Computed values

C18H8N4O2 (C2/m)
functional: HSE06+D3(BJ)
lowest optical phonon at the zone centre (negative if imaginary): 46.87 cm⁻¹

ReSrF6 (R-3m), using the BaReF6 cell parameters
functional: AM05
theoretical band gap: 1.55 eV

AlAg2NaCl6 (R3)
functional: ωB97X
theoretical band gap: 9.34 eV

TiSTe (Aem2)
functional: r²SCAN+rVV10
density of states within about 0.2 eV of the Fermi level: 0.422 states/eV per atom

AlIr2Ca2 (Immm), uniaxially strained by -0.75% along [001]
functional: DFT-PBEsol
volume: 20.0 Å³/atom

InAu6Sb (Pmm2), uniaxially strained by -3% along [100]
functional: PET-MAD-S 1.6 (machine-learned potential)
remark: doubtful: it relaxed to a cell whose proportions differ from the given one's by over 8%
volume: 19.3 Å³/atom

NiRu3 (Cmmm), using the Fe3Ni cell parameters
functional: DFT (r2SCAN)
density of states within about 0.2 eV of the Fermi level: 1.523 states/eV per atom
mean Fermi velocity: 2.932 10⁵ m/s

Au3AgNi2Cr2 (Fmmm), using the Cr2Pd2AgAu3 cell parameters
functional: DFT (r2SCAN)
bulk modulus: 91 GPa

Ti2CrRuN4 (P-6m2)
functional: SevenNet-l3i5 (machine-learned potential)
bulk modulus: 266 GPa

Sr4Zr3O10 (I4/mmm), +3% uniaxial strain along [100]
functional: rigid-ion Morse (force field)
energy relative to the unstrained cell: 12.33 meV/atom
uniaxial stress, positive in tension: 8.308 GPa

B2Al2AsSb3 (Fmm2)
functional: hybrid DFT (HSE06)
theoretical smallest direct gap: 0.505 eV

Al2CaPo4 (I422)
functional: DFT-PBEsol
hole mass (harmonic mean over directions): 0.143 m_e

NbTaSi3C5 (P3m1), uniaxially strained by +1% along [1-100]
functional: DFT (r2SCAN)
mean transverse strain: -0.207 %

BI3 (P6_3/m), at 6 gigapascals
functional: optB86b-vdW
hole mass (harmonic mean over directions): 0.564 m_e

COTe (R3m)
functional: HSE06+D3
theoretical band gap: 3.98 eV

IrPt9Mg2 (P4/mmm)
functional: DFT-PBEsol
theoretical band gap: 0.00 eV

Ir2Zr2La (I4/mmm)
functional: DFT (r2SCAN)
volume: 22.9 Å³/atom

Ru2TaZrBa4O12 (R-3m), (0001) plane strained biaxially by +0.5%
functional: DFT-PBEsol
volume: 14.1 Å³/atom

SiGe3 (P3m1), +3% (0001) biaxial strain, out-of-plane dimension fixed
functional: SCAN
energy relative to the unstrained cell: 23.68 meV/atom
mean in-plane stress, positive in tension: 5.325 GPa

Cu2Ni3Co5 (Amm2)
functional: EAM (force field)
volume: 11.2 Å³/atom

Zn2Hg2CdTe5 (R3m)
functional: DFT (r2SCAN)
elastic constant C13: 27.77 GPa
elastic constant C33: 81.69 GPa
elastic constant C44: 14.28 GPa
Poisson's ratio (Hill average): 0.328
longitudinal speed of sound in a polycrystal: 3.163 km/s
transverse speed of sound in a polycrystal: 1.602 km/s

Fe2Ba2O5 (P4/mmm), spin spiral, turn angle 90°
functional: hybrid DFT (HSE06)
remark: doubtful
theoretical band gap: 0.37 eV

PbTi4O9 (C2)
functional: hybrid DFT (HSE06)
theoretical smallest direct gap: 4.319 eV

Cu2RuO2F4 (C2/m)
functional: SevenNet-0 (machine-learned potential)
volume: 14.1 Å³/atom